{"formula": "MoTiN", "sg": "Pmn21", "xc": "DFT-PBE", "theoretical energy gap [eV]": 0.00}
{"formula": "InBi5", "sg": "P-62m", "xc": "DFT (r2SCAN)", "theoretical energy gap [eV]": 0.00}
{"formula": "NbMoAs2", "sg": "P-6m2", "case": "+3.6% shear strain between [1-100] and [11-20]", "xc": "DFT (r2SCAN)", "theoretical energy gap [eV]": 0.00}
{"formula": "HgPNI2", "sg": "Amm2", "case": "at 3 GPa", "xc": "HSE06@PBE", "theoretical energy gap [eV]": 1.50}